DFT results

Within PET-OMAD-S (machine-learned potential), As2 Ga1 in Pa-3, cubic is found to have a G_VRH of 23.36 GPa, a VRH Young's modulus of 62.73 GPa, an elastic tensor component C11 of 96.83 GPa, an elastic tensor component C12 of 51.14 GPa, an elastic tensor component C44 of 23.72 GPa and a Poisson's ratio from the Hill-averaged bulk and shear moduli of 0.343. Within r²SCAN+rVV10+SOC, CaPb4S5 in I4/m is found to have a ΔEf of -1.0 eV atom⁻¹. ZrNbB4 in Immm was studied in PBEsol (remark: without LO-TO splitting), where its highest phonon wavenumber at q = 0 (without LO–TO splitting) equals 805 cm-1. Within LDA, Cd4 Hg1 S6 Zn1 in P3m1, trigonal is found to have a cell volume per atom of 23 A^3/atom. Within PET-OMat-S (machine-learned potential), Au1 Ga1 Se2 in P42/m, tetragonal is found to have a bulk modulus K of 7 GPa. Within r²SCAN+rVV10, Al1 Cu2 Ir1 in I4/mmm, tetragonal is found to have a ΔEf of -0.2 eV atom⁻¹. Mg2BeSe3 in Cc was studied in MACE-MPA-0 (machine-learned potential), where its lowest zone-center optical phonon frequency (negative if imaginary) equals 68.97 cm-1. Within r2SCAN, Cs1 Cu1 Si2 in P42/mmc, tetragonal is found to have an electron band mass of 0.29 m₀.